Q: What does the study of adsorption in BEEF-vdW (on RPBE's structures) give for the (100) surface plane of ThRu3C in Pm-3m, No. 221?
A: The BEEF-vdW ensemble spread of the N* binding energy is 0.22 eV.